First-principles data

DFT (PBEsol) predicts that triclinic ZnTlAlSeS2Te (P1) has a longitudinal sound velocity v_l (polycrystalline) of 3.436 km s⁻¹, a polycrystalline shear wave velocity of 1.879 km s⁻¹ and a Debye characteristic temperature from elastic data of 212.3 K.
DFT (PBEsol) gives orthorhombic HfTaW (Imma) a longitudinal sound velocity v_l (polycrystalline) of 4.255 km s⁻¹, a polycrystalline shear wave velocity of 2.074 km s⁻¹ and a Debye characteristic temperature from elastic data of 261.9 K.
DFT (PBEsol) gives monoclinic Y2Ag2TeSe3 (Cm) a longitudinal sound velocity v_l (polycrystalline) of 3.748 km s⁻¹, a polycrystalline shear wave velocity of 2.026 km s⁻¹ and a Debye characteristic temperature from elastic data of 231.5 K.
DFT (PBEsol) gives cubic TaNb6Au (Pm-3) a longitudinal sound velocity v_l (polycrystalline) of 5.119 km s⁻¹, a polycrystalline shear wave velocity of 2.522 km s⁻¹ and a Debye characteristic temperature from elastic data of 323.9 K.